Within SevenNet-0 (machine-learned potential), LiGaSe2 (P-4m2) is found to have a lowest ω_opt(Γ) (< 0 if imaginary) of 71.46 cm⁻¹.
Ti5Cu3Ru2 (P3m1) was studied in PET-OMat-S (machine-learned potential), where its lowest ω_opt(Γ) (< 0 if imaginary) equals -37.42 cm⁻¹.